When NaCu(SO4)F (space group C2/c) (element: Na) is calculated with r2SCAN, the energy above hull (E_hull) of the Na-free host framework is 61 meV atom⁻¹.